Simulation summary

Crystal & Space group & Method & Unscreened plasma frequency [eV] & √⟨v_F²⟩ [×10⁵ m/s] & Electrical resistivity times electron MFP [×10⁻¹⁶ Ω m²] & Lowest plasma frequency ωp [eV] & Largest intraband plasma frequency [eV] & Best-axis ρλ [×10⁻¹⁶ Ω m²] \\
\hline
Ba2 Mg5 Zn12 & R-3m, rhombohedral & r2SCAN meta-GGA & 3.24 & 4.96 & 24.8 & 3.11 & 3.31 & 24.0 \\